- FrAu3S2 (P-3m1): r2SCAN shifted to the HSE06 gap + spin-orbit coupling index of refraction at 589 nm for light polarized perpendicular to the c-axis 2.76, index of refraction along c at a wavelength of 589 nm 2.40
- PaAcCa2Sb4 (P2/m): r2SCAN shifted to the HSE06 gap + spin-orbit coupling n at 589 nm along the indicatrix axis 40° from the crystallographic c axis 2.95, index of refraction for b-polarized light (589 nm) 3.30, real part of the refractive index at 589 nm with the electric field 20° off the a axis 3.31
- Ag2TeO5 (Cc): r2SCAN shifted to the HSE06 gap index of refraction for b-polarized light (589 nm) 2.18, n at 589 nm along the indicatrix axis 21° from the crystallographic c axis 1.77, real part of the refractive index at 589 nm with the electric field 53° off the a axis 2.90
- ZnBi2F12 (P-1): r2SCAN+rVV10 shifted to the HSE06 gap n at 589 nm along the indicatrix axis 30° from the crystallographic c axis 1.66, n(589 nm) at 12° from the b axis 1.67, real part of the refractive index at 589 nm with the electric field 42° off the a axis 1.68
- La2AsN (P2/c): r2SCAN+rVV10 shifted to the HSE06 gap RI at 589 nm (close to the ab-plane normal) 3.13, index of refraction for b-polarized light (589 nm) 3.51, real part of the refractive index at 589 nm with the electric field 6° off the a axis 3.68
- B2S3 (P21/c): r2SCAN+rVV10 shifted to the HSE06 gap real part of the refractive index at 589 nm with the electric field 25° off the a axis 1.84, n at 589 nm along the indicatrix axis 17° from the crystallographic c axis 2.43, index of refraction for b-polarized light (589 nm) 2.58
- Mg2CoTa2O8 (C2/c): r2SCAN+U shifted to the HSE06 gap index of refraction for b-polarized light (589 nm) 2.01, real part of the refractive index at 589 nm with the electric field 38° off the a axis 2.02, n at 589 nm along the indicatrix axis 38° from the crystallographic c axis 2.06
- FeCeCaN3 (P21/m): r2SCAN shifted to the HSE06 gap n at 589 nm along the indicatrix axis 33° from the crystallographic c axis 2.61, n(589 nm) at 24° from the b axis 3.09, real part of the refractive index at 589 nm with the electric field 44° off the a axis 3.22
- Au3K2RbP2 (R-3m): r2SCAN+rVV10 shifted to the HSE06 gap index of refraction at 589 nm for light polarized perpendicular to the c-axis 4.12, index of refraction along c at a wavelength of 589 nm 2.97
- TiCrAgS4 (P2): r2SCAN shifted to the HSE06 gap refractive index nearly perpendicular to (100) at a wavelength of 589 nm 3.49, n at 589 nm along the indicatrix axis 10° from the crystallographic c axis 3.89, index of refraction for b-polarized light (589 nm) 4.37
- Rh3Ba2O8 (C2/m): r2SCAN shifted to the HSE06 gap n(589 nm) at 29° from the b axis 2.69, real part of the refractive index at 589 nm with the electric field 26° off the a axis 1.97, n at 589 nm along the indicatrix axis 22° from the crystallographic c axis 3.56
- CuGdSrTeS2 (Cmcm): r2SCAN+rVV10 shifted to the HSE06 gap na(589 nm) 2.80, index of refraction for b-polarized light (589 nm) 2.69, index of refraction along c at a wavelength of 589 nm 2.88